We ran rev-vdW-DF2 on V2MoS4Se2 in P-6m2, No. 187 and found that its volume is 19 Å³/atom.
When MnSn4 in Fmmm, No. 69 is calculated with PBEsol+SOC, the density of states within about 0.4 eV of the Fermi level is 0.591 states/eV per atom, the largest spin moment on one atom is 2.462 μB and the largest orbital moment on one atom, in size is 0.070 μB.
We ran PET-OMat-S (machine-learned potential) on VPSe in Immm, No. 71 (biaxially strained by +2.25% in the (001) plane) and found that its volume is 16 Å³/atom.
When Ir3Pb4 in R-3m, No. 166 (same cell size and shape as Ir3Sn4) is calculated with r²SCAN, the density of states within about 0.2 eV of the Fermi level is 0.399 states/eV per atom.